Computed values

| Crystal | Space group | Case | Method | Remark | Result |
|---|---|---|---|---|---|
| CdHgZn2S4 | Cm | at 4 GPa | MS0 | - | V/N 21.4 A^3/atom |
| monoclinic Ga<sub>2</sub>Si<sub>2</sub>O<sub>7</sub> | C2/m, monoclinic | - | DFT (PBEsol) | - | B<sub>0</sub> 184 GPa |
| rhombohedral In<sub>4</sub>Al<sub>3</sub>As<sub>2</sub>P<sub>5</sub> | R3m, rhombohedral | - | r2SCAN meta-GGA | doubtful | electron effective mass m* 0.12 m_e |
| AgZnAsO4 | I-4 | - | r2SCAN meta-GGA | - | E<sub>form</sub> -1.24 eV atom⁻¹ |
| tetragonal LaSc<sub>2</sub>Ni | P4/mmm, tetragonal | - | HSE06 hybrid DFT | - | E<sub>form</sub> -0.19 eV atom⁻¹ |
| PbSn3SeS3 | Amm2 | - | r2SCAN meta-GGA | doubtful: the cell and its end members may not have kept one structure | ΔE<sub>mix</sub> vs. Cmmm PbSn<sub>3</sub>Se<sub>4</sub> and Cmmm PbSn<sub>3</sub>S<sub>4</sub> -2.514 meV atom⁻¹ |
| orthorhombic Rb<sub>2</sub>NaKH<sub>4</sub> | Cmmm, orthorhombic | - | PET-OMAD-S (machine-learned potential) | - | V/N 22.3 A^3/atom |
| tetragonal CaCuTeF | P4/nmm, tetragonal | - | HISS+SOC | - | V/N 19.1 A^3/atom |
| monoclinic TiCr<sub>5</sub> | C2/m, monoclinic | in the unit cell of TiV<sub>5</sub> | HSE06 hybrid DFT | - | mean density of states in a window of roughly ±0.2 eV centred on E<sub>F</sub> 0.557 states/eV per atom |
| rhombohedral In<sub>3</sub>GaSe<sub>4</sub> | R3m, rhombohedral | +3% biaxial (0001) strain at constant perpendicular cell length | rVV10 | - | lowest zone-center optical phonon frequency (negative if imaginary) 16.03 1/cm |
| monoclinic NOCl | P2<sub>1</sub>/c, monoclinic | - | rVV10 | - | V/N 19.2 A^3/atom |
| monoclinic Hg<sub>4</sub>S<sub>2</sub>SeTe | C2/m, monoclinic | - | TM | - | mean density of states in a window of roughly ±0.2 eV centred on E<sub>F</sub> 0.431 states/eV per atom |
| rhombohedral SrCa<sub>3</sub>Mg<sub>6</sub>Ga<sub>2</sub> | R3m, rhombohedral | - | r2SCAN+SOC | - | E<sub>form</sub> -0.21 eV atom⁻¹ |
| hexagonal K<sub>2</sub>BrCl | P-6m2, hexagonal | - | PET-OMAD-S+D3(BJ) (machine-learned potential) | - | ΔE<sub>mix</sub> vs. P63/mmc KCl and P63/mmc KBr 9.277 meV atom⁻¹ |
| Zr4CN3 | Amm2 | - | SevenNet-l3i5 (machine-learned potential) | - | V/N 13.0 A^3/atom |
| trigonal InB<sub>3</sub>P<sub>2</sub>Sb<sub>2</sub> | P3m1, trigonal | - | DFT (PBEsol) | - | mean density of states in a window of roughly ±0.2 eV centred on E<sub>F</sub> 0.149 states/eV per atom; Voigt–Reuss–Hill shear modulus 56.34 GPa; Young's modulus (Voigt–Reuss–Hill average) 141.4 GPa; C<sub>11</sub> 159.1 GPa; C<sub>12</sub> 70.15 GPa; C<sub>13</sub> 39.93 GPa |
| Ruddlesden-Popper Ba<sub>2</sub>SnO<sub>4</sub> | - | uniaxially strained by +1% along [110] | GLLB-SC | - | theoretical minimum direct band gap 5.519 eV |
| tetragonal Au<sub>2</sub>Cu | I4/mmm, tetragonal | - | DFT (PBEsol) | - | mean density of states in a window of roughly ±0.2 eV centred on E<sub>F</sub> 0.300 states/eV per atom; Fermi velocity averaged over the Fermi surface 10.58 10⁵ m/s; Voigt–Reuss–Hill shear modulus 31.01 GPa; Young's modulus (Voigt–Reuss–Hill average) 87.73 GPa; VRH Poisson's ratio 0.415; polycrystalline P-wave velocity 3.568 km s⁻¹ |
| RbKTe | P4/nmm | - | PBEsol+D3(BJ)+SOC | - | harmonic mean of the directional hole effective masses 1.238 m_e |
| hexagonal Mg<sub>2</sub>ZnO<sub>3</sub> | P-6m2, hexagonal | +2% biaxial (0001) strain at constant perpendicular cell length | DFT (PBEsol) | - | energy difference ΔE with respect to the unstrained lattice 7.920 meV atom⁻¹; avg. in-plane stress (+ = tension) 5.691 GPa |
| tetragonal Pb<sub>3</sub>ZnSe<sub>4</sub> | I-42m, tetragonal | in the unit cell of Hg<sub>3</sub>ZnSe<sub>4</sub> | HISS | - | theoretical minimum direct band gap 0.265 eV |
| orthorhombic OsOCl<sub>2</sub> | Immm, orthorhombic | - | HSE06+D3(BJ) | - | V/N 18.0 A^3/atom |
| tetragonal CrV<sub>2</sub>ScN | P4/mmm, tetragonal | - | PBEsol+DMFT | - | maximum long-time d-shell magnetic moment in the paramagnetic phase 0.581 Bohr magnetons; instantaneous d-shell moment (maximum over sites) 2.184 Bohr magnetons; mass enhancement m*/m 1.389 |
| Zn2PtAg | P4/mmm | - | WC | without LO-TO splitting | highest-frequency Γ mode without LO–TO splitting 220 1/cm |
| monoclinic Sb<sub>3</sub>GaSe<sub>4</sub>Te<sub>2</sub> | Cm, monoclinic | - | HISS+SOC | - | theoretical energy band gap 0.76 eV |
| SnI2 | P3m1 | - | DFT-LDA | - | V/N 37.7 A^3/atom |
| rhombohedral Bi<sub>2</sub>CrAlO<sub>6</sub> | R3, rhombohedral | - | r2SCAN meta-GGA | without LO-TO splitting | highest-frequency Γ mode without LO–TO splitting 720 1/cm |
| cubic Mg<sub>2</sub>LuAg | F-43m, cubic | - | MS2 | - | mean density of states in a window of roughly ±0.2 eV centred on E<sub>F</sub> 0.588 states/eV per atom; Fermi velocity averaged over the Fermi surface 4.984 10⁵ m/s |
| cubic H<sub>8</sub>PNF<sub>2</sub> | F-43m, cubic | - | AM05 | - | harmonic mean of the directional hole effective masses 2.461 m_e |
| monoclinic CsAlSe<sub>3</sub> | Cc, monoclinic | - | BEEF-vdW | - | harmonic mean of the directional hole effective masses 1.800 m_e; Voigt–Reuss–Hill shear modulus 3.94 GPa; Young's modulus (Voigt–Reuss–Hill average) 10.60 GPa; VRH Poisson's ratio 0.343; polycrystalline P-wave velocity 2.126 km s⁻¹ |
| hexagonal Hf<sub>2</sub>Ti<sub>2</sub>Al<sub>3</sub> | P6/mmm, hexagonal | - | PET-OMat-S (machine-learned potential) | - | C<sub>44</sub> 78.61 GPa; VRH Poisson's ratio 0.226; polycrystalline P-wave velocity 5.420 km s⁻¹; polycrystalline shear wave velocity 3.227 km s⁻¹; θ<sub>D</sub> from the mean sound velocity 407.6 K |
| monoclinic PbSnSSe | P2/m, monoclinic | +1.6% biaxial (010) strain at constant perpendicular cell length | MACE-MPA-0 (machine-learned potential) | without LO-TO splitting | highest-frequency Γ mode without LO–TO splitting 191 1/cm |